Simulation summary

formula  space group  theory  remark  energy of formation [eV per atom]
TaGeC₂  P6₃mc, #186  PBE  -  0.33
ordered Ge₀.₂₅Si₀.₇₅O₂  Immm, #71  LDA  doubtful: it includes the strain energy of another functional's geometry  -2.79
GeBi₂S₂Te₂  R3m, #160  vdW-DF-cx  doubtful: it includes the strain energy of another functional's geometry  -0.27
ZnSiPAs  R3m, #160  PET-OMat-S (machine-learned potential)  -  -0.10